Calculations on a Zn atom (bonded to 4 O; to 5 O without the defect; 3.85 Å from the defect) at interstitial H (charge +1; as a hydroxyl; nearest metals Zn at 2.4 Å, Zn at 2.5 Å, Zn at 2.5 Å, Zn at 2.6 Å and Zn at 2.8 Å) in amorphous oxide of Ga and Zn in the atomic ratio 1:5 with LAK on r2SCAN geometries (remark: such values missed their lab check; a learned potential made the glass; includes a lasting rearrangement of the glass) yield a quadrupole coupling C_Q of ⁶⁷Zn of -15.2 MHz.
With HSE06 on r2SCAN+rVV10 geometries, we obtain for polar orthorhombic (Pca21) HfO2 with La on 6.25% of the cation sites and compensating vacancies on 1.56% of the O sites ((001) film at -1% biaxial strain, one quasi-random Hf30La2O63 cell, lowest unconstrained path found for polarization reversal in 32 formula units) (remark: not checked against measurements) a switching barrier of 33.0 meV per formula unit.
Calculations on initially bare Ta(110), after adsorbing 19.6 O per nm² (0.92 nm² cell) with rev-vdW-DF2//r2SCAN+rVV10 (remark: a rebuilt layer, which a real surface needn't reach; r2SCAN+rVV10 missed its lab check on level shifts) yield a work function of 4.41 eV and a change in work function from the unmodified surface of -0.52 eV.
Calculations on a surface Ru atom (bonded to H and 9 Ru, and to Si of the adsorbate; 1.2 Å below the adsorbate-free surface's top heavy atom) beside intact adsorbed SiH3(NEt2) on O(2×2)/Ru(0001) surface with hcp-site O at 1/4 ML coverage (coverage 0.99 per nm²) with r2SCAN+rVV10 (remark: at best metastable, as a reacted form is lower) yield a bond length Ru-H of 1.71 Å, a shortest bond length Ru-Ru of 2.59 Å, a longest bond length Ru-Ru of 2.72 Å and a bond length Ru-Si (to the adsorbate) of 2.90 Å.
With HSE06 hybrid DFT, we obtain for Pd on a lattice site in germanium (in its lowest form at each charge) a change in formation energy at a hydrostatic volume change of -1.5% (charge +1, Fermi level at the valence band top) of -5 meV, a change in formation energy at a hydrostatic volume change of +1.5% (charge +1, Fermi level at the valence band top) of 3 meV and a change in formation energy at +1% strain under uniaxial stress along [110] in the most favourable orientation (charge +1, Fermi level at the valence band top) of -17 meV.
Calculations on the reactant complex of the gas-phase ligand exchange Ni(EtCp)2 + AlCl3 → Ni(EtCp)Cl + Al(EtCp)Cl2 (triplet) with ωB97X-D3(BJ) yield a Ni-C distance (bond that the reaction breaks) of 2.20 Å, a Ni-C Mayer bond order (bond that the reaction breaks) of 1.61, a Al-Cl distance (bond that the reaction breaks) of 2.11 Å, a Al-Cl Mayer bond order (bond that the reaction breaks) of 1.15, a Ni-Cl distance (bond that the reaction forms) of 5.09 Å and a Ni-Cl Mayer bond order (bond that the reaction forms) of 0.00.
Calculations on the band of the bend of OH bonded to Mg and Si (the higher in wavenumber of 2 such; one mode per cell) at the reacting site after the step Mg-O-H* + HfCl4 → Mg-O-HfCl3* + HCl (earlier: MgCp2 binds at O-H and loses Cp as CpH, then H2O replaces the grafted group's Cp with OH, releasing CpH) on α-cristobalite SiO2(101) slab bearing 4.9 single silanols (≡Si-OH) per square nanometer of surface (1.6 nm² cell) with GGA-PBEsol (remark: not checked against measurements; the product may have lower forms; rough, from few k-points) yield an infrared intensity (per cell, summed over both in-plane directions) of 110 km/mol.
With HSE06 hybrid DFT, we obtain for a N–Hf defect pair (N_O–Hf_Al) in theta-alumina (charge -1, spin 1/2, on the Al site with 6 O at a mean 1.93 Å and the O site with 4 Al at a mean 1.93 Å, about Cs symmetry, nucleus: O with 2 Al at 1.75 to 1.80 Å and 1 Hf at 2.04 Å, 2.04 Å from the atom with the most spin, mean of 2 alike) a principal ¹⁷O hyperfine value (smallest in size) of -26.9 MHz, a principal ¹⁷O hyperfine value (middle in size) of -27.4 MHz, a principal ¹⁷O hyperfine value (largest in size) of -51.6 MHz and a core-polarization part of the isotropic ¹⁷O hyperfine coupling of 4.80 MHz.
With r2SCAN+rVV10//rev-vdW-DF2, we obtain for the reaction SiH3Cl* → SiH3* + Cl* on Si-terminated tetragonal MoSi2(112) precovered with 5.6 I per nm² (1.24 nm² cell) (remark: not checked against measurements; the surface itself rearranges; the search may have missed a lower arrangement of the layer) a reaction energy (each species adsorbed separately) of 0.03 eV.
Calculations on interstitial H in zircon (ZrSiO4) (charge -1, C2h symmetry, local vibrational mode: the 2nd highest of 2, a bend or wag of H across its bonds to Si and Si) with r2SCAN meta-GGA yield a share of the mode's kinetic energy (on the defect's H) of 0.95 and an angle of the motion from the c axis (for the defect's H) of 30 degrees.
With r2SCAN+rVV10//rev-vdW-DF2, we obtain for the reaction Rh(C2H4)2Cp(g) + 49/6 O3(g) → Rh(s) + 9 CO2(g) + 13/2 H2O(g) (remark: this method missed its lab check, putting depositions too far uphill) an electronic reaction energy of -66.19 eV, a reaction free energy with each gas at 1 bar (200 °C) of -69.90 eV, a reaction free energy with each gas at 1 bar (300 °C) of -70.76 eV and a reaction free energy with each gas at 1 bar (400 °C) of -71.60 eV.
With HSE06 ΔSCF on r2SCAN+rVV10 geometries, we obtain for an F atom (bonded to B) of intact adsorbed BF3 on clean AlN(10-10) slab (coverage 1.08 per nm²) (remark: not checked against measurements; at best metastable, as a reacted form is lower; a bond of the surface opens) a core-level F 1s binding-energy shift (relative to F bonded to B in gaseous BF3) of -3.87 eV.
Calculations on the gas-phase abstraction Ir(EtCp)(CO)2 + CH3 → Ir(cyclo[C(CHCH3)CHCHCHCH])(CO)2 + CH4 with r2SCAN-D4//ωB97X-D3(BJ) (remark: the same calculation in ωB97M-V missed its lab check on transition metals' reaction enthalpies) yield a reaction enthalpy at 298 K of -75.0 kJ/mol.
Calculations on V_N near the interface of coherently strained Al0.5Ga0.5N on GaN(0001) (3.5 Å into the Al0.5Ga0.5N from interface 1, the Ga face, (0001), of GaN against Al0.5Ga0.5N, at a site bonded to 2 Al + 2 Ga, Fermi level at the VBM of GaN, against N2 molecules) with HISS (remark: one site in one model; not checked against measurements) yield a formation energy (charge +3) of -0.45 eV, a formation energy (charge +2) of 0.71 eV, a formation energy (charge +1) of 1.71 eV, a formation energy (charge 0) of 5.54 eV and a formation energy (charge -1) of 9.67 eV.
Calculations on O-covered buckled-dimer Si0.5Ge0.5(100)-p(2×2) (13.1 O per nm², starting from the bare surface) (1.23 nm² cell) with r2SCAN+rVV10 (remark: a rebuilt layer, which a real surface needn't reach; one random arrangement of the alloy) yield a mean Bader charge before the modification (surface Si bonded to 2 O of the added atoms) of 0.14 e, a mean Bader charge after the modification (surface Si bonded to 2 O of the added atoms) of 1.90 e, a mean length of the intact back bonds to Ge before the modification (surface Si bonded to 2 O of the added atoms) of 2.429 Å and a mean length of the intact back bonds to Ge after the modification (surface Si bonded to 2 O of the added atoms) of 2.413 Å.
Calculations on an O atom (bonded to 1 In, 1 Ga and 2 Zn; 3.63 Å from the defect) at an O vacancy holding one H (charge -1; as H on metal; the missing O was bonded to 1 In, 1 Ga and 1 Zn; nearest metals Zn at 1.7 Å, In at 2.0 Å, Ga at 2.6 Å, Ga at 3.4 Å and Ga at 3.6 Å) in amorphous InGaZnO4 (cooled at 3 K/ps) with HSE06 on r2SCAN geometries (remark: such values missed their lab check; a learned potential made the glass; metals trap two of the electrons, and in HSE06 such forms are almost never as stable as charge +1) yield a quadrupole coupling C_Q of ¹⁷O of 2.12 MHz.